At the r2SCAN+D3(BJ) level, ordered Sr₀.₅Ca₁.₅SCl₂ (No. 6) shows a bulk modulus of 24 GPa.
At the vdW-DF-cx level, a neutral Hf-on-Sc antisite (next to 12 Al and 4 Sc) in Sc3HfAl8 (Cm) (36-atom cell) shows a density of states within about 0.4 eV of the Fermi level of 0.466 states/eV per atom.
According to r2SCAN, Sc₂Ni₂In(100) (No. 127) (10.6 Å slab) has a work function of 3.27 eV.
At the HSE06 level, KCuO₂(100) (No. 63) (4.5 Å slab) shows a computed band gap of 3.09 eV.
According to WC, MgAu₈Al₂ (No. 12) has a density of states within about 0.4 eV of the Fermi level of 0.239 states/eV per atom.
At the HSE06 level, S replacing Se (site 5 of 8) in TaSn₂PtSe₈ (No. 156) (1-in-32 replacement) shows a density of states within about 0.4 eV of the Fermi level of 0.157 states/eV per atom.
According to r2SCAN, Sr substituting for La in CaLaPd5P2 (P4/mmm) (1 in 4) has a lattice constant a of 4.225 Å, a lattice constant c of 8.720 Å, a mean distance from the doped site to its 16 nearest neighbours of 3.178 Å and a change in volume per atom of -0.201 %.
At the r2SCAN level, MgLa₂Y(100) (No. 12) (5.2 Å slab) shows a density of states within about 0.2 eV of the Fermi level of 1.500 states/eV per atom.
According to r2SCAN, Si substituting for Hg in β-HgS (F-43m) (1 in 27) (remark: doubtful) has a substitution energy of -0.06 eV.
According to r2SCAN, S replacing Cl (site 2 of 2) in RbCl (No. 160) (x_S = 25%) has a net spin moment of the cell of 1 μB.
At the r2SCAN level, Pd2In (Pnma) shows a lattice constant a of 5.682 Å, a lattice constant b of 4.211 Å, a lattice constant c of 8.325 Å, a density of 10.93 g/cm³, a mean distance to the nearest neighbour of 2.736 Å and a shortest distance between two atoms of 2.726 Å.
According to HISS, MgPb₂S₂Se(112̄0) (No. 164) (8.1 Å slab) has a computed smallest direct gap of 2.651 eV.
According to PBEsol, FeNi₄(100) (No. 12) (7.1 Å slab) has a mean distance to the nearest neighbour of 2.398 Å, a distance between the film's outermost nuclei of 6.166 Å and a shortest distance between two atoms of 2.381 Å.
According to HSEsol, BaPd₂Ga(101̄0) (No. 194) (7.6 Å slab) (remark: doubtful) has a density of states within about 0.2 eV of the Fermi level of 0.528 states/eV per atom.
At the HSE06 level, Si replacing P in K₂P₂O₅F₂ (No. 15) (1-in-8 replacement) shows a lattice constant a of 13.02 Å, a lattice constant b of 7.823 Å, a lattice constant c of 7.283 Å, a mean distance from the doped site to its 4 nearest neighbours of 1.605 Å and a change in volume per atom of 0.686 %.
According to rev-vdW-DF2, the (100) surface of SrAs (Immm) (11.4 Å film) has a work function of 3.10 eV.